compound  symmetry  system  theory  true tensile stress (at 1% tensile strain) [GPa]  true tensile stress (at 2.5% tensile strain) [GPa]  true tensile stress (at 5% tensile strain) [GPa]  true tensile stress (at 7.5% tensile strain) [GPa]  true tensile stress (at 10% tensile strain) [GPa]  true tensile stress (at 12.5% tensile strain) [GPa]
Mo  Im-3m  ordered alloy formed by replacing 1 out of every 16 Mo atoms with Pb, neutral Mo15Pb supercell, space group Pm-3m, uniaxial tension along [100], transverse stresses relaxed  PBEsol  2.95  7.04  13.0  17.5  20.2  20.8